Calculated properties

monoclinic HfO₂, Lu_Hf-Si_Hf pair, charge 0, spin 1/2, about C1 symmetry, nucleus: O with 3 Hf at 2.05 to 2.12 Å, 2.72 Å from the atom with the most spin; r2SCAN on HSE06 geometries (remark: a lower, rearranged state exists); ¹⁷O CQ: -0.56 MHz; Voronoi spin population of the atom: 0.018 electrons
the reaction Al(CH3)3* → Al(CH3)2* + CH3* on Al/Ir-terminated IrAl(110) precovered with 7.8 CH3 per nm², 1.02 nm² cell; RPBE//rev-vdW-DF2 (remark: the surface itself rearranges; the layer rearranges into a higher form than its reference, and a lower one may exist; getting through the layer probably has a higher barrier; no saddle was found on the path); highest energy on the proposed pathway, relative to the vapour-phase reactant: 3.25 eV